DFT results

[r2SCAN] cubic gallium monoarsenide, Sb_Ga, in the q = +2 charge state: on-site force constant of Sb (in any direction) = 11.5 eV/Å²
[r2SCAN + Landauer transport] fcc Rh(111) / fcc Ir(111) interface, mean of 3 small samples, listed from the bottom up, strained by up to 0.6%, close-packed rows parallel, with about 50% of the atoms exchanged at random between the two interfacial planes (remark: this method missed its lab check on sharp joins of pure metals; the mixing is imposed, and needn't be stable; it has moments that may be an artifact): specific resistance = 0.0782 fΩ m²
[LDA] wurtzite AlN with In on 8.33% of the cation sites, (0001) film at 0% biaxial strain, one quasi-random Al44In4N48 cell (remark: not checked against measurements): static permittivity perpendicular to c (at fixed strain) = 8.37, static permittivity along c (at fixed strain) = 9.83
[r2SCAN on HSE06 geometries] diamond-cubic Ge (Fd-3m), vacancy of Ge next to interstitial F, at the measured lattice, charge -2, spin 1/2, about C1 symmetry, nucleus: Ge with 4 Ge at 2.45 to 2.46 Å, 2.46 Å from the atom with the most spin (remark: probably depends on the cell's size; sensitive to the k-mesh): net spin on the atom (in its Voronoi cell) = 0.040 electrons
[RPBE ΔSCF on r2SCAN+rVV10 geometries] bare NiAl(110), C atom (bonded to 3 H and N; one of 4 alike) of intact adsorbed SiH2(NMe2)2, coverage 1.08 per nm² (remark: its lab check passed, but had no case like this; the hole is probably overscreened in this small cell): core-level C 1s binding energy (from the Fermi level, calibrated to one measured line) = 286.16 eV
[HSE06 on r2SCAN geometries] a-In–Ga–Zn–O with cation ratio In:Ga:Zn = 4:1:1, In atom (bonded to 5 O at 2.04 to 2.22 Å), quenched sample no. 3, free of defects (remark: such values missed their lab check, which had only other elements; a learned potential made the glass): quadrupole coupling C_Q of ¹¹⁵In = -321 MHz
[r2SCAN on r2SCAN+rVV10 geometries] bare TiN(100), intact adsorbed hexafluoroacetylacetone (enol), coverage 0.86 per nm² (remark: at best metastable, as a reacted form is lower): work function with the adsorbate = 4.09 eV
[HSE06 (partly with r2SCAN force constants) + T-matrix and Boltzmann transport] IGZO (R3m, rhombohedral), Ge_Zn, ordered structure, +2 charge state, defect concentration 1×10²⁰ cm⁻³, electron-phonon scattering neglected (remark: the same calculation in r2SCAN missed its lab check on dopants that give free carriers; the defect's scattering is probably a little low; the real, disordered material conducts heat much less well): lattice thermal conductivity at 300 K (perpendicular to c) = 23.4 W/(m K), lattice thermal conductivity at 300 K (along c) = 16.1 W/(m K)
[HISS] 2H-moly disulfide, V_Mo, N↑ − N↓ equivalent to 0 μB at q = 0 and 1 μB at q = -1 (remark: the spin is unsure; may be a broken-symmetry spin state; such values missed their lab check): emission width at 0 K (electron capture at charge 0) = 0.08 eV
[r2SCAN on r2SCAN+rVV10 geometries] non-crystalline TiO2, reaction Ti-O + H2O → Ti-OH + H-O of one molecule with one Ti-O bond, local geometry of one bond selected for a low transition state: length 1.92 Å, Ti–O–Ti angles involving it 105° and 114°, 5 O nearest neighbours at the attacked Ti, 3 Ti at the leaving O (remark: not checked against measurements; a learned potential made the glass; other bonds change too; the search is unsure in glasses with a metal): energy of the molecule beside the bond before it reacts (relative to the free gas and the empty glass) = -0.74 eV
[r2SCAN+rVV10//rev-vdW-DF2] CH3C(CH)NCCHN* → CH3C(CH)NC* + HCN* on Co/Si-terminated CoSi(100) (remark: the same calculation in rev-vdW-DF2 missed its lab check; the slab's lower magnetic state isn't used): activation barrier from the adsorbed reactant = 1.18 eV
[r2SCAN+rVV10] t-phase ZrO2 (P42/nmc) with 3.12% Ca (cation-site basis) and 1.56% compensating O vacancies (O-site basis), +3% biaxial strain relative to the polar phase's (111) plane, lowest-energy orientation for this phase, one Zr31CaO63 SQS cell (remark: this method missed its lab check; the tetragonal cell is distorted, and is tetragonal only on average): energy relative to the polar Pca21 film = -1.3 meV per formula unit
[HISS] O vacancy in amorphous In–Ga–Zn–O with a cation ratio In:Ga:Zn of 1:1:4, average over sites (remark: a learned potential made the glass; not checked against measurements): lowest single-hop barrier (charge +2, the vacancy moves) = 0.71 eV
[HSE06 on r2SCAN geometries] amorphous In-Ga-Zn oxide (In:Ga:Zn = 1:3:6), Zn atom (bonded to 5 O at 1.93 to 2.20 Å), defect-free, quenched sample 1 (remark: such values missed their lab check; a learned potential made the glass): quadrupole coupling C_Q of ⁶⁷Zn = -12.4 MHz
[r2SCAN+rVV10 on r2SCAN geometries] additional copper atom in the amorphous GeSe matrix, most stable site in each amorphous cell, cell-averaged (remark: not checked against measurements; a learned potential made the glass): transition level above valence band (+1/-1) = 0.45 eV
[ωB97M-V//ωB97X-D3(BJ)] gaseous TeF, name: tellurium monofluoride (remark: not checked against measurements): vertical ionization energy = 9.24 eV, adiabatic ionization energy = 9.19 eV, vertical electron affinity = 2.00 eV, anion vertical detachment energy = 2.17 eV